Calculated properties

Crystal	Space group	Functional	Result
BaMgB2O5	P21/c	r2SCAN	elastic tensor component C44 53.7 GPa; elastic tensor component C55 22.3 GPa; elastic tensor component C66 18.3 GPa; elastic tensor component C15 -3.3 GPa; elastic tensor component C25 -11.1 GPa; elastic tensor component C35 -8.6 GPa
Re4 Si7	Cm	r2SCAN	elastic tensor component C44 195 GPa; elastic tensor component C55 187 GPa; elastic tensor component C66 180 GPa; elastic tensor component C15 26.6 GPa; elastic tensor component C25 4.6 GPa; elastic tensor component C35 34.7 GPa
Ca1 In2 La1 Mg2	P-3m1	r2SCAN	elastic tensor component C11 101 GPa; elastic tensor component C12 14.4 GPa; elastic tensor component C13 22.9 GPa; elastic tensor component C33 49.5 GPa; elastic tensor component C44 27.3 GPa; elastic tensor component C14 -4.6 GPa
B4 Mo1 Ru2	Immm	r2SCAN	elastic tensor component C11 501 GPa; elastic tensor component C12 222 GPa; elastic tensor component C13 216 GPa; elastic tensor component C22 548 GPa; elastic tensor component C23 243 GPa; elastic tensor component C33 544 GPa
Er1 S2 Tl1	R-3m	r2SCAN+rVV10	elastic tensor component C11 101 GPa; elastic tensor component C12 27.8 GPa; elastic tensor component C13 34.5 GPa; elastic tensor component C33 97.0 GPa; elastic tensor component C44 31.6 GPa; elastic tensor component C14 12.2 GPa
Al7 Ta6	R-3m	r2SCAN	elastic tensor component C11 322 GPa; elastic tensor component C12 100 GPa; elastic tensor component C13 92.1 GPa; elastic tensor component C33 324 GPa; elastic tensor component C44 90.3 GPa; elastic tensor component C14 -8.5 GPa
Mn2 Ni3 Si1	P63/mmc	r2SCAN	elastic tensor component C11 307 GPa; elastic tensor component C12 88.4 GPa; elastic tensor component C13 90.6 GPa; elastic tensor component C33 360 GPa; elastic tensor component C44 89.8 GPa
Ag1 Al1 Ca1 F6	P-31c	r2SCAN	elastic tensor component C11 116 GPa; elastic tensor component C12 78.1 GPa; elastic tensor component C13 36.9 GPa; elastic tensor component C33 38.3 GPa; elastic tensor component C44 14.5 GPa; elastic tensor component C15 4.9 GPa
Mo1 N6 Sc5	C2/m	r2SCAN	elastic tensor component C11 446 GPa; elastic tensor component C12 109 GPa; elastic tensor component C13 110 GPa; elastic tensor component C22 446 GPa; elastic tensor component C23 109 GPa; elastic tensor component C33 448 GPa
Cr1 La3 S6	Pnnm	r2SCAN	elastic tensor component C11 127 GPa; elastic tensor component C12 60.3 GPa; elastic tensor component C13 50.6 GPa; elastic tensor component C22 107 GPa; elastic tensor component C23 50.0 GPa; elastic tensor component C33 150 GPa
Ag1 P2	P21/c	r2SCAN	elastic tensor component C46 -19.8 GPa
NiIrO4	P2/c	r2SCAN+U	elastic tensor component C11 219 GPa; elastic tensor component C12 124 GPa; elastic tensor component C13 123 GPa; elastic tensor component C22 281 GPa; elastic tensor component C23 119 GPa; elastic tensor component C33 331 GPa
Ag1 Cu2 Mg1 O10 Se2	P1	r2SCAN	elastic tensor component C11 90.9 GPa; elastic tensor component C12 41.8 GPa; elastic tensor component C13 47.7 GPa; elastic tensor component C22 88.1 GPa; elastic tensor component C23 47.8 GPa; elastic tensor component C33 80.2 GPa
Ag5 Zn6	Immm	r2SCAN	elastic tensor component C44 31.4 GPa; elastic tensor component C55 36.8 GPa; elastic tensor component C66 28.7 GPa
In1 Nb1 Rh2	P4/mmm	r2SCAN	elastic tensor component C11 301 GPa; elastic tensor component C12 130 GPa; elastic tensor component C13 156 GPa; elastic tensor component C33 283 GPa; elastic tensor component C44 103 GPa; elastic tensor component C66 62.4 GPa
Ba2 O10 P2 U1	P-1	r2SCAN	elastic tensor component C44 29.0 GPa; elastic tensor component C55 32.9 GPa; elastic tensor component C66 19.8 GPa; elastic tensor component C14 8.6 GPa; elastic tensor component C15 -2.0 GPa; elastic tensor component C16 -5.0 GPa
Ga2 Ru3 Sc1	Cmmm	r2SCAN	elastic tensor component C44 118 GPa; elastic tensor component C55 80.8 GPa; elastic tensor component C66 75.0 GPa
Cu1 Ni6 Sb1	P-6m2	r2SCAN	elastic tensor component C11 292 GPa; elastic tensor component C12 156 GPa; elastic tensor component C13 120 GPa; elastic tensor component C33 340 GPa; elastic tensor component C44 62.8 GPa
Ca3Pd4Sn2	C2/m	r2SCAN	elastic tensor component C46 7.7 GPa
Al8 Ga3 Sr3	Immm	r2SCAN	elastic tensor component C11 91.0 GPa; elastic tensor component C12 41.5 GPa; elastic tensor component C13 30.2 GPa; elastic tensor component C22 80.3 GPa; elastic tensor component C23 31.3 GPa; elastic tensor component C33 84.4 GPa
W4FeIr5	P4/mmm	r2SCAN	elastic tensor component C11 673 GPa; elastic tensor component C12 106 GPa; elastic tensor component C13 230 GPa; elastic tensor component C33 544 GPa; elastic tensor component C44 227 GPa; elastic tensor component C66 107 GPa
Ga8O5(BO4)(BO3)3	Cm	r2SCAN	elastic tensor component C46 4.7 GPa
Zr2Pd2Zn3	C2/m	r2SCAN	elastic tensor component C44 70.5 GPa; elastic tensor component C55 54.4 GPa; elastic tensor component C66 40.7 GPa; elastic tensor component C15 -7.2 GPa; elastic tensor component C25 0.9 GPa; elastic tensor component C35 14.2 GPa
Lu4 O26 S4 Te4	P-1	r2SCAN	elastic tensor component C24 -1.6 GPa; elastic tensor component C25 -4.1 GPa; elastic tensor component C26 14.4 GPa; elastic tensor component C34 -8.3 GPa; elastic tensor component C35 -5.4 GPa; elastic tensor component C36 9.2 GPa